## amorphous In-Ga-Zn oxide (In:Ga:Zn = 2:1:3), Zn atom (bonded to 4 O; 2.92 Å from the defect) at an O vacancy with two H 3.6 and 3.9 Å away (charge +2; as one H on metal and a hydroxyl; the missing O was bonded to 1 In and 3 Zn; the metals nearest to the vacant site are Zn at 1.7 Å, Zn at 2.2 Å, Zn at 2.2 Å, In at 2.5 Å and Zn at 3.0 Å)
r²SCAN results
remark: such values missed their lab check; a learned potential made the glass
C_Q (e²qQ/h) of ⁶⁷Zn: -17.7 MHz
EFG tensor asymmetry: 0.38

## β-Si3N4(0001) surface terminated with 6.0 NH2 and 6.0 NH per nm², band of the antisymmetric N-H stretch of NH2 bonded to Si (one mode per cell) at the reacting site after the step Ru(chd)(CO)3 → Ru(chd)(CO)2* + CO (chd = 1,3-cyclohexadiene), 1.5 nm² cell
r²SCAN+rVV10 results
remark: not checked against measurements; the product may have lower forms
surface-normal component of the infrared intensity per cell: 0.6 km/mol

## Al2O3 on In0.5Ga0.5As(001) (As-term.), As dangling bond (backed by one Al, one Ga and one In) (charge +1; 1.1 Å into the In0.5Ga0.5As from the interface; nearest its centre are As at 0.0 Å, Al at 2.5 Å and Ga at 2.5 Å) in a stack
PBEsol on HSE06 geometries results
remark: atoms' shifts narrowly missed their lab check; one small model of the interface; the alloy is an ordered stand-in
defect-induced Ga 2p BE shift in the initial-state approximation (one atom, 4.1 Å from the defect center): 0.30 eV
defect-induced In 3d BE shift in the initial-state approximation (one atom, 4.2 Å from the defect center): 0.24 eV
defect-induced As 3d BE shift in the initial-state approximation (one atom, 4.2 Å from the defect center): 0.15 eV
defect-induced Al 2p BE shift in the initial-state approximation (one atom, 4.2 Å from the defect center): 0.10 eV

## the gas-phase protolysis SiH2FN(CH3)2 + HF → SiHF2N(CH3)2 + H2
transition-state theory with Eckart tunneling on ωB97M-V//ωB97X-D3(BJ) results
remark: this method missed its lab check on rates
high-pressure-limit log₁₀(reaction efficiency per collision) at 100 °C: -17.8
high-pressure-limit log₁₀(reaction efficiency per collision) at 200 °C: -15.0
high-pressure-limit log₁₀(reaction efficiency per collision) at 300 °C: -13.1
high-pressure-limit log₁₀(reaction efficiency per collision) at 400 °C: -11.7

## the reaction H2O* → OH* + H* on Rh(211) precovered with 1.7 (MeCp) per nm², 1.78 nm² cell
rev-vdW-DF2 results
remark: this method missed its lab check on clean surfaces' barriers; the layer has a lower arrangement that the search missed; counts from the reactant's rearranged layer; the clean surface's cell may differ in width
transition-state energy relative to that on the clean surface, both referenced to the gas phase: 0.09 eV

## Si-site C near the boundary between SiO2 and polar-face 4H-SiC, 0.9 Å into the amorphous SiO2 from interface 2, the C face, (000-1), of 4H-SiC against SiO2, at a site bonded to 1 C + 3 O
HSE results
remark: one site in one model; one charge is only metastable; this method missed its lab check; includes rebonding
vertical -2-to--1 level measured from the valence band maximum of 4H-SiC: 2.37 eV
relaxation energy after the vertical transition from charge -2 to -1: 1.47 eV
configuration coordinate displacement ΔQ for the -1/-2 transition: 2.1 amu^½ Å

## α-cristobalite SiO2(101) surface with 4.9 single silanol groups per nm², C atom (in C8H17N2Ni; bonded to H, N and 2 C; C-N 1.46 Å, C-C 1.52 to 1.53 Å) of the adsorbed product of the step O-H* + Ni(iPr-amd)2 → O-Ni(iPr-amd)* + HiPr-amd (iPr-amd = N,N'-diisopropylacetamidinato), coverage 0.61 per nm²
PBEsol ΔSCF on r²SCAN+rVV10 geometries results
remark: its lab check passed, but had no case like this; the product may have lower forms
BE(C 1s) relative to E_vac of the surface prior to adsorption (single-line experimental calibration): 291.86 eV

## ionization equilibrium [Au(C3H4N2)(H2O)]⁺ ⇌ H⁺ + [Au(C3H4N2)(OH)] in aqueous media, ligand, in any protonation state: pyrazole
DLPNO-CCSD(T)/CBS//B3LYP-D4 plus ωB97M-V/SMD solvation with no outer waters and a literature proton hydration energy results
remark: the same calculation in ωB97M-V/SMD missed its lab check; the method's mean absolute error on like measurements is 4.4 log units
acid ionization constant (pK_a) at 25 °C: 3.2

## amorphous phase of LaAlO3, reaction Al-O + CH3OH → Al-OCH3 + H-O of one molecule with one Al-O bond, at one 1.78 Å bond picked for a low transition state and for a low product, with the attacked Al bonded to 4 O, and the leaving O to 3 Al and 1 La at angles of 91°, 92° and 175° to the bond
transition-state theory on r²SCAN+rVV10 results
remark: not checked against measurements; a learned potential made the glass; other bonds change too; the search is unsure in glasses with a metal; the attacked bond doesn't fully break; no tunnelling or back reaction
log10 of the first-order rate constant in s⁻¹ at 400 °C for a molecule adjacent to the bond: 10.6
log10 of the number of reactions per bond per second at 400 °C when equilibrated with the gas at 1 bar: -0.8
log10 of the first-order rate constant in s⁻¹ at 900 °C for a molecule adjacent to the bond: 11.7
log10 of the number of reactions per bond per second at 900 °C when equilibrated with the gas at 1 bar: 0.9

## the reaction N2O* → NO* + N* on Mo(110) precovered with 1.8 CH2CHCHCH2 per nm², 1.12 nm² cell
optB88-vdW//rev-vdW-DF2 results
remark: the same calculation in rev-vdW-DF2 missed its lab check on clean surfaces' barriers; the layer has a lower arrangement that the search missed; the layer rearranges into a higher form than its reference, and a lower one may exist
TS energy vs. gas-phase reactant: -2.54 eV

## intact N2 molecule in the interstitial space of amorphous In–Ga–Zn oxide (In/Ga/Zn = 4/2/3), mean over sites beside voids
HISS results
remark: a learned potential made the glass; not checked against measurements; a lower hop is often missed; one hop doesn't show how mobile it is
barrier height of the easiest single hop of N2 to a new site, charge state 0: 1.97 eV

## the reaction Ru(C2H5)Cp(CO)* → Ru(C2H5)(CO)* + (Cp)* on Ru(10-11)
optB88-vdW//rev-vdW-DF2 results
remark: the same calculation in rev-vdW-DF2 missed its lab check; a bond is so stretched that an adsorbate may be little more than its pieces; only an estimate, as no saddle converged
transition-state energy relative to the adsorbed reactant: 0.09 eV